Computed values

With HSE, we obtain for monoclinic Sr$_{2}$SnF$_{8}$ [C2/m] a calculated bandgap of 6.72 eV.
With rVV10, we obtain for orthorhombic C$_{6}$H$_{2}$Br$_{2}$N$_{2}$O [P2$_{1}$2$_{1}$2$_{1}$] (at 2 GPa) a calculated E$_{g}$ (direct) of 1.685 eV.
Calculations on tetragonal ordered AlP$_{0.5}$As$_{0.5}$ [P$\bar{4}$m2] with r²SCAN (remark: without LO-TO splitting) yield a top zone-centre optical mode of 418 cm-1.
Calculations on tetragonal LiZn$_{2}$AlSe$_{4}$ [I$\bar{4}$] with LDA yield an electron effective mass of 0.16 m_e.